Calculated properties

According to r2SCAN+rVV10, Na2ReCl6 (space group P-1) has a formation energy per atom of -1.4 eV per atom.